Computed values

## MgAu2SiS4 in I-42m
r2SCAN+rVV10 results
mean atomic volume: 21.0 Å^3/atom

## dibarium ferrite in P6₃/mmc
r2SCAN+U results
mean atomic volume: 15.8 Å^3/atom